A pair made of Al-site Mg and the H interstitial in θ-aluminium oxide in No. 12 (charge +1, spin 1/2, on the Al site with 6 O at a mean 1.93 Å, about C1 symmetry, nucleus: Mg with 6 O at 1.94 to 2.17 Å, part of the defect, 2.11 Å from the atom with the most spin) was studied in PBEsol on HSE06 geometries (remark: HSE06, which gave the structure, may spread the hole too far; the isotropic part lacks core polarization), where its isotropic part of the ²⁵Mg hyperfine tensor equals 1.49 MHz and its axial component b of the ²⁵Mg hyperfine tensor (A_∥ = A_iso + 2b) equals -0.13 MHz.